Computed values

Crystal	Symmetry	experiment	Method	Second-order elastic constant C33 [GPa]	Second-order elastic constant C44 [GPa]	Second-order elastic constant C66 [GPa]
gamma'-MoC	P63/mmc	-	AM05	510	194	187
H₄Mg₁₀O₁₈Si₃	No. 34	-	revPBE	245	74.0	72.9
α-Mg3Bi2	P-3m1	-	HSEsol	78.4	14.7	17.1
dwornikite (NiSO₄·H₂O)	-	-	vdW-DF-cx	100	37.8	23.3
MAX-phase CGeV₂	-	-	vdW-DF2	217	108	68.9
hauerite (MnS2)	Pa-3	-	optB86b-vdW	360	79.9	79.9
hexagonal LuMnO₃	No. 185	-	r2SCAN	363	105	57.9
Ag	No. 225	C44 = 45.4 GPa (cubic, 298 K)	PBEsol	144	53.3	53.3